First-principles data

PBEsol gives intermetallic Fe2CoNi [Pmmm, No. 47] an average DOS within approximately ±0.2 eV of the Fermi level of 1.453 states/eV per atom, a ⟨vF⟩ of 2.276 10⁵ m/s, an electron spin polarization in an energy window around EF of 28.54 % and a highest spin magnetic moment among all atomic sites of 2.003 Bohr magnetons.
revTPSS gives Pb2BiNbO6 (lead bismuth niobium oxide) [P4/mmm, No. 123] an average DOS within approximately ±0.2 eV of the Fermi level of 0.202 states/eV per atom.
LDA predicts that NiAs-type NiTe has an average DOS within approximately ±0.2 eV of the Fermi level of 0.611 states/eV per atom and a ⟨vF⟩ of 4.976 10⁵ m/s.
r²SCAN+rVV10 gives InB3N4 [Imm2] (at 3 GPa) an average DOS within approximately ±0.2 eV of the Fermi level of 0.036 states/eV per atom.
PBE predicts that D023 HfAl3 has an average DOS within approximately ±0.2 eV of the Fermi level of 0.287 states/eV per atom.
WC predicts that Cs2LiGaI6 [P4/mmm] has an average DOS within approximately ±0.2 eV of the Fermi level of 0.304 states/eV per atom.
PBEsol+D3(BJ) gives HgSnSe3 (mercury tin selenide) [P3m1, No. 156] (+3.6% [11-20] uniaxial strain, lateral dimensions fixed) an average DOS within approximately ±0.2 eV of the Fermi level of 0.492 states/eV per atom.
LDA (VWN) gives cubic Laves phase MgCu2 (-2.25% (111) biaxial strain) an average DOS within approximately ±0.2 eV of the Fermi level of 0.399 states/eV per atom.